DFT (r2SCAN) gives the Si$_{\mathrm{i}}$ defect in MnNi$_{4}$ (No. 87) (remark: with the framework broken) a binding energy of one added Si atom of -1.50 eV.
RPBE gives Ti$_{4}$Rh$_{4}$SnSb$_{3}$ (No. 215) (compare: mixture) a volume in RPBE of 19.79 Å³ per atom and a formation energy in RPBE of -0.737 eV per atom.
hybrid DFT (HSE06) gives TiTaSbO$_{6}$ (No. 2) a calculated least direct gap of 3.78 eV and a calculated band gap with spin-orbit coupling of 3.69 eV.
DFT (r2SCAN) predicts that α-Ta$_{5}$Si$_{3}$ (No. 140) has an energy of the cheapest swap of two unlike atoms of 4.44 eV.
hybrid DFT (HSE06) gives NaSrBr$_{3}$ (No. 63) a calculated least direct gap of 5.32 eV and a calculated band gap with spin-orbit coupling of 5.22 eV.
the study of doping limits (r2SCAN, against HSE06's band edges) gives Zn$_{2}$TiO$_{4}$ (No. 12) a p-type doping limit above the valence-band top of 1.61 eV and a n-type doping limit below the conduction-band bottom of 0.52 eV.
rev-vdW-DF2 predicts that ScAsTe$_{4}$ (No. 36) (NSP calculation) has a volume of 29.2 Å³ per atom.
DFT (r2SCAN) gives LiAg$_{3}$O$_{2}$ (No. 72) a calculated band gap of 1.02 eV.
DFT (r2SCAN) gives the (01$\bar{1}$2) surface of Mg$_{2}$Ir$_{3}$Si (No. 166) a surface energy of 1.71 J/m².
DD-RSH-CAM with spin-orbit coupling predicts that Sr3CaHf4O12 (Pm) has a calculated band gap of 7.27 eV.
r2SCAN, against HSE06's band edges predicts that the Fe$_{\mathrm{Si}}$ defect in Cu$_{2}$ZnSiTe$_{2}$Se$_{2}$ (No. 5) has a defect's acceptor level, above the valence-band top of 0.14 eV and a defect's deepest level, from the nearer band edge of 0.14 eV.
r2SCAN+rVV10 predicts that a neutral Te vacancy in BaYCuTe3 (Cmcm) (Te-rich) has a defect formation energy of 3.42 eV.